First-principles data

Within r²SCAN on r²SCAN+rVV10 geometries, a surface W atom (bonded to 10 W, and to F of the adsorbate; 0.1 Å above the adsorbate-free surface's top heavy atom; one of 4 alike) beside reacted F2 (split into 2 × F (on W)) on uncovered (110) face of tungsten (surface coverage 0.88 nm⁻²) (remark: other products may be lower) is found to have a Bader charge of W (ground state) of 0.26 e and a Bader charge of W (with the core hole, counting its charge) of -0.29 e.